Simulation summary

## β-Si3N4(0001) with 6.0 NH2 and 6.0 NH per nm², in which F has replaced 6.0 NH2 per nm², surface unit cell of 1.50 nm²
rev-vdW-DF2//r2SCAN+rVV10 results
vacuum level shift relative to the unmodified surface, referenced to the electrostatic potential deep in the slab: 1.98 eV

## diamond cubic Si [Fd-3m], Gd on Si's site, charge +1, Gd relaxed off the site
r²SCAN results
smallest eigenvalue of the on-site force-constant matrix of Gd: 4.2 eV/Å²
Gd self-force constant in the principal direction of intermediate stiffness: 7.6 eV/Å²
on-site IFC of Gd (stiffest axis): 14.5 eV/Å²

## CHCHC_ads on platinum (111)
rev-vdW-DF2 results
remark: this method missed its lab check
formation energy referenced to gas-phase CH4 and H2: 3.40 eV

## surface reaction CH2CHC(C)O_ads → CHCHC(C)O_ads + H_ads on single-crystal Ru(10-15)
harmonic transition-state theory on RPBE//rev-vdW-DF2 results
decadic logarithm of the forward rate coefficient in s⁻¹ at 200 °C: 2.9
decadic logarithm of the forward rate coefficient in s⁻¹ at 300 °C: 4.7
decadic logarithm of the forward rate coefficient in s⁻¹ at 400 °C: 6.0
log10 of the site-normalized backward rate constant in s⁻¹ at unit coverages, 300 °C: 6.2

## germanium [#227], [100] tensile test at a constant confining pressure of 8 GPa, other stresses relaxed, stress and strain measured from the hydrostatically compressed state
r²SCAN results
remark: past the first instability in r2SCAN
stiffness of the softest long-wavelength acoustic mode at a tensile strain of 22.5%: -1.2 GPa

## amorphous indium zinc oxide (1:1 In:Zn) with one O replaced by N, defect charge -1, nitride anion with one Zn–N bond of 1.97 Å and three In–N bonds of 2.06, 2.18 and 2.31 Å
r²SCAN results
remark: a learned potential made the glass
wavenumber of the highest harmonic normal mode of the defect in a frozen host: 665 cm-1
Bader charge on that N atom: -1.51 e

## RuAl(110)-supported Rh_2 cluster (bare support), energetically best arrangement flat on the substrate
GGA-PBEsol results
minimum intra-cluster Rh-Rh bond length: 2.59 Å
distance to the nearest surface Al atom: 2.39 Å
cluster net charge from Bader analysis: -1.51 e
total Hirshfeld spin moment of the cluster: 0.0 Bohr magnetons
cluster–substrate binding energy excluding the relaxation of the detached cluster (positive = bound): 8.85 eV

## CH2CNCH on the mixed aluminum/iridium-terminated IrAl (110) surface
rev-vdW-DF2 results
remark: this method missed its lab check
ΔE_f (vs. CH4(g), NH3(g), H2(g)): 4.13 eV

## amorphous In-Ga-Zn-O (In:Ga:Zn = 5:1:3), In atom (with a share of the trapped electrons; neighbours O at 2.06, 2.13 and 2.20 Å; nearest metal Zn at 2.56 Å; 2.83 Å from the defect) at interstitial H (charge -1; as a hydroxyl; nearest metals Zn at 2.7 Å, In at 2.8 Å, In at 2.8 Å, In at 2.8 Å and Zn at 2.9 Å)
r²SCAN results
remark: not checked against measurements; a learned potential made the glass; it may ionize in a larger cell; metals trap two of the electrons, and in HSE06 such forms are almost never as stable as charge +1; includes a lasting rearrangement of the glass; without the cell's charged background, about 0.2 eV higher per unit of positive charge; with the core hole its sign may differ
initial-state contribution to the In 1s binding energy shift from the average over In atoms in the defect-free film: 0.19 eV
defect-induced initial-state shift in the In 1s binding energy of the same atom: 0.61 eV

## ZrO2 in the tetragonal P42/nmc structure with Y replacing 6.25% of the cations, charge-balanced by vacancies on 1.56% of the O sites, epitaxial constraint: polar phase (111), biaxial strain +2%, orientation of lowest energy for this phase, 1 SQS, Zr30Y2O63
GGA-PBEsol results
remark: not checked against measurements; the tetragonal cell is distorted, and is tetragonal only on average
direction-averaged optical permittivity: 5.41

## wurtzite AlN alloyed with Sc at 16.7% of the cation sites, zero pressure, one Al40Sc8N48 SQS
r²SCAN results
remark: the same calculation in r2SCAN+rVV10 missed its lab check
thickness coupling coefficient kt²: 11.8 %

## Zr2NiP [#11], r²SCAN meta-GGA geometry, axes labelled c, a, b from longest to shortest
GGA-PBEsol results
v_F (Fermi-surface average): 3.27 ×10⁵ m/s

## 4H-carborundum, Ru incorporated on the Si sublattice, 4H polytype, hexagonal Si site, neutral charge state, orientationally averaged
PBEsol (partly with r2SCAN force constants) + T-matrix and Boltzmann transport results
remark: the same calculation in r2SCAN missed its lab check; from a small supercell, whose images affect the defect strongly
lattice contribution to the thermal conductivity at room temperature with 1 × 10¹⁷ defects per cm³: 419 W/m-K
lattice thermal conductivity at room temperature for a defect concentration of 1 × 10¹⁸ cm⁻³: 386 W/m-K
k_L (300 K, defect conc. 1e19 cm⁻³): 300 W/m-K
lattice contribution to the thermal conductivity at room temperature with 1 × 10²⁰ defects per cm³: 163 W/m-K

## peroxide state of self-trapped holes (charge +2) in amorphous In-Ga oxide with cation ratio In:Ga = 3:1, on atoms up to a few Å from a valence-band-edge O atom initially bound to Ga at 2.03 Å and to In at 2.08 and 2.08 Å
DD-PBE0 results
remark: a learned potential made the glass; not checked against measurements, and a related check on crystals missed; one site in one model
(+2/0) level's depth below the conduction band minimum: 1.50 eV
(+2/0) level relative to the valence band maximum: 1.49 eV

## gas-phase dissociative electron attachment e⁻ + GaH2(NEtMe) → GaH(NEtMe) + H⁻
B2GP-PLYP-D3(BJ)//ωB97X-D3(BJ) results
remark: not checked against measurements
thermodynamic energy threshold E_thr at 0 K: 2.90 eV

## pseudomorphic W/Pt(110)
r2SCAN+rVV10 results
pseudomorphic biaxial strain against an fcc (110) layer at unchanged atomic volume (positive if stretched): -1.4 %

## Hf(NEtMe)4 adsorbed on amorphous SiO2 with 2.1 OSiMe3 and 2.1 OH per nm², adsorbed as the whole molecule, 0.69 per square nanometre
ωB97M-V//r2SCAN+rVV10 results
remark: not checked against measurements; one small patch, and a learned potential made the glass; the surface is metastable, as it has a lower form
adsorption energy E_ads (negative = exothermic): -1.11 eV

## gaseous Rh(CO)(NH3), name: ammine(carbonyl)rhodium
PBE0-D3(BJ)//ωB97X-D3(BJ) results
remark: not checked against measurements
vertical ionization energy: 6.91 eV
vertical EA: 0.62 eV
adiabatic electron affinity: 0.79 eV
anion vertical detachment energy: 0.88 eV

## the gas-phase ion-pair formation e⁻ + PbBr3 → PbBr2⁺ + Br⁻ + e⁻
ωB97M-V//ωB97X-D3(BJ) results
remark: not checked against measurements
thermodynamic energy threshold E_thr at 0 K: 6.87 eV

## Si-rich a-SiN:H (13% H) containing one added In atom, q = +3, midgap Fermi level, mean over the most stable site in each supercell
r²SCAN results
remark: not checked against measurements; the glass is a bond-switching model
formation energy with μ_In = E(bulk In): 4.59 eV
solution energy with a gas-phase In atom as reference: 2.19 eV

## Cl-terminated Si(001)-(2×1), reaction P(SiH3)3(g) + Cl* → P(SiH3)2* + SiH3Cl(g) (exchange with a surface group; the two bonds swap partners) at a surface Ge atom next to Si, surface cell area 2.36 nm²
transition-state theory on r2SCAN+rVV10 results
remark: not checked against measurements
log10 k (s⁻¹) for barrier crossing from the adsorbed state, 800 °C: 4.7

## amorphous In-Ga-Zn-O (In:Ga:Zn = 1:2:1), Zn atom (bonded to 4 O; to 5 O without the defect; 3.63 Å from the defect) at an O vacancy holding two H (charge +2; as one H on metal and a hydroxyl; the missing O was bonded to 1 In, 2 Ga and 1 Zn; nearest metals Ga at 1.7 Å, Ga at 2.2 Å, In at 2.4 Å, Zn at 2.5 Å and Zn at 3.6 Å)
r²SCAN results
remark: such values missed their lab check; a learned potential made the glass; the sign means little, as η is near 1
zinc-67 quadrupolar coupling C_Q: 31.3 MHz
quadrupolar asymmetry parameter η_Q: 0.95

## amorphous TiO2 surface with an OH density of 4.1 nm⁻², reaction O-H* + Hf(NMe2)4 → O-Hf(NMe2)3* + HNMe2 (Hf(NMe2)4 = tetrakis(dimethylamido)hafnium) at a full inhibitor layer of butylphosphonic acid (bound by BuPO3H2 + OH* → PC4H10O3* + H2O; 3.4 per nm²), less one molecule per cell,, 1.46 nm² surface unit cell
r2SCAN+rVV10 results
remark: not checked against measurements; an unconfirmed saddle; one patch of a glass that a learned potential made; the reference layer relaxed to a lower form
ΔE‡ relative to the separated reactants: -0.03 eV
activation energy from the adsorbed state: 0.72 eV
change in transition-state energy due to the inhibitor (inhibited − uninhibited, most favorable site on each): 2.16 eV

## (Mg, Zr) co-doped layered hexagonal AlN with 8.33% Mg and 8.33% Zr on the cation sites, layers held flat, zero pressure, one Al40Mg4Zr4N48 SQS
r2SCAN+rVV10 results
remark: not checked against measurements
cell parameter a: 3.349 Å
c-axis length: 4.236 Å